First-principles data

r2SCAN run on Sc2Ni2Zn (Immm), (001) surface, no spin finished: electron work function = 2.79 eV
r2SCAN run on tetravanadium heptoxide (P-1), (011)-oriented surface finished: electron work function = 4.32 eV
r2SCAN run on tantalum heminitride (P-3m1), (01-11)-oriented surface finished: electron work function = 3.76 eV
r2SCAN+rVV10 run on HfMoSi (Pnma), (112) surface finished: electron work function = 4.33 eV